Ca5AuGa4 (P4/mmm, #123), 197Au Mössbauer effect; r2SCAN; quadrupole splitting (Au) -0.42 mm/s; field gradient Vzz (Au) -3.99 ×10²¹ V/m²; field gradient's asymmetry (Au) 0.00